1. indium gold antimonide InAu2Sb (R-3m, rhombohedral), (11-20) face, 10.4 Å thin film: vdW-DF3-opt2 (remark: doubtful: the cell's symmetry or starting geometry may have kept it from a lower structure) D(E) averaged from about 0.2 eV below to about 0.2 eV above EF 0.544 states/eV per atom
2. yttrium carbide Y3C2 (R-3m, rhombohedral), (11-20) face, 9.0 Å thin film: AM05 D(E) averaged from about 0.2 eV below to about 0.2 eV above EF 0.405 states/eV per atom